Ba2Ca2Mg3Cd (Fmmm), 1 + 1 superlattice; HSE06 hybrid DFT; calculated band-gap energy: 0.00 eV
VSe2H, ultrathin sheet, two monolayers in the same orientation, selenium above vanadium; r2SCAN+D3(BJ); binding energy per unit area between the two layers: 0.446 J m⁻²
BiInAsP (R3m), 1 + 1 superlattice; PET-OMAD-S (machine-learned potential); E_f: 0.06 eV per atom
BaSiGe (P2/m, No. 10), (1,1) superlattice; MS-B86bl; density of states N(E) averaged over approximately EF ± 0.4 eV: 0.209 states/eV per atom
Hf2NiCu3Ga2 (P3m1, No. 156); DFT (PBEsol); density of states N(E) averaged over approximately EF ± 0.4 eV: 0.446 states/eV per atom
Ta3W3Au2 (R-3, No. 148), (2,2) superlattice; HISS; calculated band-gap energy: 0.00 eV
Ba2AlGaSn2H2 (P3m1, No. 156), (2,2) superlattice; HSE06 hybrid DFT; mass per unit volume: 5.230 g/cm3; average nearest-neighbour interatomic distance: 2.216 Å; lattice parameter a: 4.574 Å; lattice constant c: 21.40 Å; avg. NN distance (Al): 1.726 Å; avg. NN distance (Ga): 1.725 Å
V2InC (P63/mmc); r2SCAN meta-GGA; average volume per atom: 13.3 Å3/atom